Simulation summary

| Crystal | Symmetry | System | observed | Theory | Remark | Computed band gap [eV] |
|---|---|---|---|---|---|---|
| CuVAl | I4mm | - | - | DFT-HSE06 | - | 0.00 |
| Mg<sub>2</sub>BeZn<sub>2</sub>Te<sub>5</sub> | I-4m2 | - | - | DFT-PBEsol | - | 1.81 |
| La<sub>10</sub>Ag<sub>8</sub>ZnPt | I4/mmm | - | - | DFT-HSE06 | - | 0.00 |
| BaCaNH | P6<sub>3</sub>mc | - | - | DFT-HSE06 | - | 2.71 |
| alpha-P<sub>3</sub>N<sub>5</sub> | C2/c | - | P3N5 (amorphous): optical gap 5.1 eV (film, approximate value) | revPBE0 | - | 5.92 |
| 15R-SiC | - | ε_[1-100] = -0.8%, uniaxial | unstrained SiC (15R, R3m): band gap 2.9 eV (indirect) | OFR2 | - | 1.88 |
| Hg<sub>3</sub>ZnS<sub>2</sub>Se<sub>2</sub> | Cmm2 | - | - | r2SCANh | - | 0.61 |
| La4SbP2Te | P2/m | - | - | MS0 | - | 0.00 |
| Ga<sub>5</sub>PAs<sub>2</sub>Sb<sub>2</sub> | I-4m2 | - | - | DFT-HSE06 | - | 0.84 |
| BeCd<sub>3</sub>Te<sub>3</sub>S | R3m | - | - | TASK | - | 2.26 |
| C18H4Cl4N4S4 | P-1 | at 2 GPa | - | optB86b-vdW | - | 1.12 |
| CoCu<sub>3</sub> | Cmmm | fixed CoPt<sub>3</sub> cell | - | HISS | - | 0.00 |
| Zn<sub>7</sub>HgSe<sub>7</sub>Te | P3m1 | ε_[0001] = -1%, uniaxial | - | DFT (LDA) | doubtful: the gap is so narrow that the bands may be crossed or inverted | 0.07 |
| Au7Cu | Cmmm | - | - | DFT-HSE06 | doubtful: it relaxed to a cell whose proportions differ from the given one's by over 8% | 0.00 |
| Rh<sub>4</sub>IrPtAl<sub>6</sub> | P4/mmm | - | - | AM05 | - | 0.00 |
| C<sub>14</sub>H<sub>8</sub>ClNO<sub>2</sub> | P2<sub>1</sub>2<sub>1</sub>2<sub>1</sub> | under 4.5 GPa | - | HSE06+D3(BJ) | doubtful: the cell isn't fully relaxed | 2.60 |